First-principles data

| formula | case | functional | remark | result |
|---|---|---|---|---|
| OH adsorbed on the clean β-Si3N4(0001) surface | molecular adsorption, coverage 0.67 nm⁻² | RPBE-D3//r2SCAN+rVV10 | not checked against measurements; the surface is metastable, as it has a lower form | adsorption energy E_ads (negative = exothermic) -4.16 eV |
| adsorbed TaF5 on a fluorinated monoclinic HfO2 (-111) surface carrying 18.3 F atoms per nm² | molecular adsorption, coverage 0.76 nm⁻² | r2SCAN+rVV10 | not checked against measurements; counts from the monomer, though the vapour can be largely dimers; the surface is metastable, as it has a lower form; a bond of the surface opens | adsorption energy E_ads (negative = exothermic) -1.56 eV |
| SF4 adsorbed on a free monolayer of MoS2 | coverage 0.72 per nm², intact | r2SCAN+rVV10 | not checked against measurements | adsorption energy E_ads (negative = exothermic) -0.28 eV |
| acetylacetonate species Zn(C2H5)(acac) adsorbed on the (111) face of rhodium | acac: acetylacetonate | RPBE//rev-vdW-DF2 | the same calculation in rev-vdW-DF2 missed its lab check | E_ads (negative if bound) 0.16 eV; formation energy taking Zn(s), CH4(g), H2O(g) and H2(g) as the reference states 7.95 eV |